Calculations on AgInTiS3(010) surface (space group Cmcm) (15.1-Å-thick slab) with DFT-HSE06 yield a conduction band minimum below the vacuum level of 4.05 eV.
Calculations on a (100)-cut slab of nickel disulfide (NiS2) (roughly 9 Å in thickness, outermost S sites occupied by Se) with DFT-PBEsol yield an electronic density of states near the Fermi level (within about 0.2 eV) of 0.672 states/eV per atom.
Calculations on Pt4Au4MgAg7 (space group R3m) with WC (remark: doubtful) yield an electronic density of states near the Fermi level (within about 0.4 eV) of 0.399 states/eV per atom.
Calculations on a neutral Zr-on-Ti antisite (7-fold site) in ZrTiSiGe (space group Pm) (32-atom cell) with DFT-r2SCAN yield a mean outward displacement of first-shell atoms from the defect site of 0.051 Å and a max. displacement of host atoms of 0.088 Å.